formula & space group & system & method & result \\
\hline
hexagonal TiReSi & P-62m & (10-10) facet, 13.7 Å thin film & PET-OMat-S (machine-learned potential) & surface energy 2.65 J m-2 \\
monoclinic ordered BiSbSe$_{0.5}$Te$_{2.5}$ & Pm & free-standing 2D crystal, N = 3 layers & HSE06 hybrid DFT & calculated smallest direct gap 0.537 eV \\